First-principles data

HSE06 gives the (10-11) face of MnSn [P6/mmm, #191] (4.2 Å film) (remark: doubtful) a DOS within ~0.2 eV of EF of 0.409 states/eV per atom and a DOS spin polarization near EF of 4.38 %.

PBEsol gives Ti substituting for V (site 4 of 4) in V15Rh [Pm-3m] (1 in 30) a DOS within ~0.4 eV of EF of 1.413 states/eV per atom.

r2SCAN predicts that a film, in (101) orientation, of MoCr8 (about 8 Å thick ({310} on the underlying cubic axes), with V for the outermost Cr) has a vacuum work function of 3.88 eV.

optB88-vdW predicts that O substituting for F (site 1 of 4) in Au3F8 [P21/c] (3.12% O) has a DOS within ~0.4 eV of EF of 0.274 states/eV per atom.

r2SCAN+SOC gives Ti5Ru8Al3 [P2/m, #10] a DOS within ~0.4 eV of EF of 0.417 states/eV per atom.

HSE06 predicts that In substituting for Sc in ScCoBN [P4/nmm] (1 in 8) has a substitutional energy of 4.99 eV.

HISS predicts that a neutral In-on-Ga antisite (10-fold site) in Ag6InGa8 [R-3, #148] (30-atom cell) (remark: doubtful) has a DOS within ~0.4 eV of EF of 0.224 states/eV per atom.

r2SCAN+SOC predicts that a neutral S vacancy defect (site 2 of 5) in Pb7S5SeTe [Imm2, #44] (28-atom cell, from the pure elements) (remark: doubtful: it includes the strain energy of another functional's geometry) has a ΔEf of 2.18 eV.

r2SCAN+D3(BJ) gives a neutral Te-on-Se antisite (site 1 of 3) in Hf3S2Se3Te [Cm, #8] (27-atom cell, from the pure elements) a ΔEf of 0.91 eV.

r2SCAN+rVV10 predicts that a free-standing 2D crystal of Fe2NiTe2 [Ibam, #72] (1 layer) has a ΔEf of 0.01 eV/atom.

PBEsol predicts that the (001) face of Pd2Au4In3 [C2/c, #15] (5.1 Å film) has a vacuum work function of 4.62 eV.

r2SCAN predicts that the (100) surface of Pt4ZnAl3 [I4/mmm] (10.0 Å film) has an average nearest-neighbor distance of 2.584 Å, a separation of the film's two opposite outermost atomic planes of 8.444 Å and a shortest interatomic contact of 2.452 Å.

HSE06 predicts that Li substituting for Cd (site 1 of 7) in Cd7HgSe7Te [P3m1] (1 in 21) (remark: doubtful: it includes the strain energy of another functional's geometry) has a substitutional energy of 0.38 eV.

PBEsol predicts that the (001) surface of Na3HoCl6 [P21/c] (5.0 Å film) has a largest local magnetic moment (spin contribution) of 3.830 μB.

r2SCAN gives a neutral Ga vacancy (next to 3 As and 1 Sb) in Ga2B4As3Sb3 [P3m1] (36-atom cell, from the pure elements) (remark: doubtful) a ΔEf of 2.01 eV.

r2SCAN predicts that the (110) face of BaCaAu2 [Fm-3m, #225] (10.7 Å film) has an average nearest-neighbor distance of 3.076 Å, a separation of the film's two opposite outermost atomic planes of 9.574 Å and a shortest interatomic contact of 3.004 Å.